Simulation summary

hydroxylated wz-ZnO(0001) with 5.6 bridging OH per nm², reaction O-H* + SnMe4 → O-SnMe3* + CH4 (first ligand exchange), 1.08 nm² cell by rev-vdW-DF2//r2SCAN+rVV10 (remark: r2SCAN+rVV10 missed its lab check on barriers; the polar slab has an unscreened field) -> forward reaction barrier from the adsorbed state 0.72 eV, TS energy vs. separated reactants 0.35 eV, reverse activation energy from the adsorbed products 1.29 eV, energetic span of the reaction path, desorption included (largest rise from any state to a later one) 0.72 eV
amorphous InGaZnO4 film surface with an areal OH density of 6.9/nm², reaction O-H* + Ru(EtCp)2 → O-Ru(EtCp)* + EtCpH (Ru(EtCp)2 = bis(ethylcyclopentadienyl)ruthenium), 1.16 nm² cell, gas at 10 Pa by transition-state theory on HSE06-D3(BJ)//r2SCAN+rVV10 (remark: r2SCAN+rVV10 missed its lab check on sticking probabilities; crowded by its periodic images; one patch of a glass that a learned potential made; the slab has a lower form) -> base-10 logarithm of the per-site net rate in s⁻¹ at 150 °C, assuming no competing reactions -17.0, base-10 logarithm of the per-site net rate in s⁻¹ at 250 °C, assuming no competing reactions -11.8, base-10 logarithm of the per-site net rate in s⁻¹ at 350 °C, assuming no competing reactions -9.2, base-10 logarithm of the per-site net rate in s⁻¹ at 450 °C, assuming no competing reactions -7.4
gaseous TaS, name: tantalum monosulfide by ωB97M-V//ωB97X-D3(BJ) (remark: a ground state's spin is unsure) -> cation energy change on optimisation from the neutral molecule's geometry -0.02 eV
H3PO4-assisted hydrolysis of the Si–H bond of the silicon cluster model Si(SiH3)3-H in aqueous solution, 3 further explicit waters, etchant at 1 mol/L, direct path with no adduct by ωB97M-V/C-PCM//B3LYP-D4 (remark: this method missed its lab check) -> maximum Gibbs energy rise from the reactants or any minimum to a later transition state at 25 °C 157.5 kJ mol⁻¹, log10 of the Eyring rate constant per bond (s⁻¹) at 25 °C and 1 M etchant -14.8
Al3Sc(111)/Ti-terminated TiN(111) coincidence interface with an interstitial H atom, one solute atom per 0.87 nm², matched at 1:4 surface cells, rotated by 0°, TiN strained by -3.4% and -3.4% by RPBE (remark: the same calculation in r2SCAN missed its lab check; an idealized interface, with no sites tried inside the TiN; the conductor would break within itself first) -> change in ideal work of separation per segregant atom, Rice-Wang thermodynamic model, segregant on the Al3Sc fracture surface (negative if embrittling) 0.15 eV
the gas-phase dissociative electron attachment e⁻ + AlMe(CF3) → Al(CF3) + CH3⁻ by B2GP-PLYP-D3(BJ)//ωB97X-D3(BJ) (remark: not checked against measurements) -> thermodynamic threshold energy at 0 K 1.86 eV
low quartz (SiO2), S_{O}-C_{Si} associate, charge 0, C1 symmetry, local vibrational mode: the highest of 3, in a phonon gap by r2SCAN -> fraction of the mode's kinetic energy localized on the defect's C atom 0.39, fractional contribution to the mode's kinetic energy from the larger contributor of 2 oxygen atoms 1.39 Å from the defect's carbon 0.18, proportion of the vibrational mode's kinetic energy carried by an O neighbour 1.39 Å away from the C of the defect (lesser share of 2 such neighbours) 0.15, fractional contribution to the mode kinetic energy from an O atom in the neighbourhood of the defect 0.07, angle between the c axis and the displacement of the defect C atom 34 °
monoclinic HfO2 in P21/c, interstitial H next to interstitial N, net spin 1 μB at charge +1 and 0 μB at charge 0, in a metastable form at charge 0 by HSE06 (remark: one charge is never the lowest (negative U)) -> mass-weighted structural difference ΔQ = (Σ mi ΔR_i²)^½ between charge states +1 and 0 2.96 amu^½ Å, maximum displacement of any atom between the q = +1 and q = 0 geometries 0.26 Å
the gas-phase dissociative electron attachment e⁻ + AlMe2(OH2) → AlMe(OH2)⁻ (as loosely held pieces) + CH3 by ωB97M-V//ωB97X-D3(BJ) (remark: not checked against measurements) -> thermodynamic threshold energy at 0 K 2.11 eV
beta-Si3N4, H_{i}-B_{Si} associate, net spin 0 μB at charge 0 and 1 μB at charge -1, in a metastable form at charge -1 by r2SCAN (remark: it has rearranged away from the named sites; one charge is never the lowest (negative U); one vibration describes it poorly; from an extrapolated curve; such values missed their lab check) -> Huang-Rhys parameter for charge state -1, from the relaxed geometry of charge state 0 9.8
gas-phase reaction Ru(tmm)(CO)2 + Si(NH2)(OSiH3)3 → RuH(NHSi(OSiH3)3)(tmm)(CO)2, second reactant: a molecular model of an amino group on oxide; surface modeled: silicon oxynitride; tmm: trimethylenemethane by ωB97X-D3(BJ) -> molar activation entropy from infinitely separated reactants along the singlet reaction path at 1 bar and 298 K -206.4 J/(mol K), ZPE correction to the singlet barrier height measured from the isolated reactants -6.7 kJ mol⁻¹
isolated neutral Ga–Zr atom pair, lowest electronic state found, relative to the separate atoms by scalar-relativistic ωB97M-V (remark: not checked against measurements) -> interatomic potential energy U(r) at r = 2.2 Å -0.299 eV, interatomic potential energy U(r) at r = 2.4 Å -1.034 eV
NH2* adlayer on C49-TiSi2(021) (Si termination, a < c < b), 1.36 nm² cell by RPBE//rev-vdW-DF2 (remark: not checked against measurements) -> average formation energy per adsorbate at a coverage of 0.7 nm⁻², relative to gas-phase NH3 and H2 -0.89 eV, average formation energy per adsorbate at a coverage of 3.7 nm⁻², relative to gas-phase NH3 and H2 -0.53 eV, average formation energy per adsorbate at a coverage of 5.2 nm⁻², relative to gas-phase NH3 and H2 -0.43 eV, average formation energy per adsorbate at a coverage of 7.4 nm⁻², relative to gas-phase NH3 and H2 -0.32 eV
the gas-phase dissociation NHBr⁺ → NBr⁺ + H by ωB97M-V//ωB97X-D3(BJ) (remark: not checked against measurements; a ground state's spin is unsure) -> dissociation energy at 0 K 3.75 eV
transition state of the gas-phase reaction Hf(CH3)2Cp2 + SiF(OH)(OSiH3)2 → Hf(OSiF(OSiH3)2)(CH3)Cp2 + CH4, singlet path; second reactant: a molecular model of a silanol beside a fluoride; surface modeled: silica by ωB97X-D3(BJ) -> imaginary frequency magnitude 333 1/cm, internuclear distance R(Hf–H) of the additional bond between the two reactant fragments 2.27 Å, Mayer bond index of the additional Hf–H bond joining the two reactants 0.14, sum of Hirshfeld atomic charges Σq over the fragment from reactant 1 0.05 e
[Zr(HPO4)(OH)3(H2O)2]- in aqueous media, distorted octahedral, singlet, ligand bound by 1 phosphoryl O, protonated at phosphoryl O; ligand, in any protonation state: phosphate by B3LYP-D4/C-PCM with no outer waters -> internuclear distance between the most positively charged H and the O bonded to it 0.972 Å, zero-point vibrational energy 295.1 kJ mol⁻¹, CN of Zr 6